Calculated properties

1. MgZr2In (space group Fmmm): r²SCAN (remark: doubtful: the cell and its end members may not have kept one structure) alloy formation enthalpy from the I4/mmm parent compounds MgZr3 and MgIn3 -238.0 meV atom⁻¹
2. Mg2Zr3In3 (space group C222): PBEsol (remark: doubtful: the cell and its end members may not have kept one structure) alloy formation enthalpy from the I4/mmm parent compounds MgZr3 and MgIn3 -92.91 meV atom⁻¹